According to r2SCAN, Se at the Sb position (SeSb) (site 3 of 4) in orthorhombic Ga8As3Sb5 [#38] (1 in every 10 substituted) has an a-axis length of 4.218 angstrom, a b lattice parameter of 8.472 angstrom, a c-axis lattice parameter of 23.68 angstrom, a mean distance between the dopant and its 4 nearest neighbours of 2.610 angstrom and a relative change in volume per atom of -0.060 %.
According to r2SCAN, the (100) surface of BaFeRhP2 [I-4m2] (5.8 Å film) has a density of states N(E) averaged over approximately E_F ± 0.2 eV of 0.335 states/eV per atom, a spin polarisation in the vicinity of the Fermi level of -13.84 % and a maximum local spin moment of 2.333 μB.